Computed values

We ran r2SCAN-D4//ωB97X-D3(BJ) on the gas-phase abstraction MoH2Cp2 + Cl → MoHCp2 + HCl (remark: the same calculation in ωB97M-V missed its lab check on transition metals' reaction enthalpies) and found that its H(products) − H(reactants) at 298 K is -147.6 kJ/mol.
When the gas-phase reaction SnMe3(OtBu) → SnMe3(OH) + Me2C=CH2 is calculated with CCSD(T)//PBE0-D3(BJ) (remark: not checked against measurements), the molar enthalpy of reaction, Δ_rH_m, at 298 K is 60.6 kJ/mol.
We ran PBE0-D3(BJ) on the gas-phase reaction cyclo[CH(SiCl3)CHCHCHCH] → cyclo[C(SiCl3)CHCHCHCH] + H (remark: not checked against measurements) and found that its 298 K enthalpy of reaction is 334.0 kJ/mol and its entropy change on reaction at a temperature of 298 K and a pressure of 1 bar is 129 J/(mol K).
We ran PW6B95-D3(BJ)//ωB97X-D3(BJ) on the gas-phase ligand-exchange reaction RuOF4 + Al(CH3)3 → RuO(CH3)F3 + Al(CH3)2F (remark: not checked against measurements) and found that its H(products) − H(reactants) at 298 K is -240.6 kJ/mol.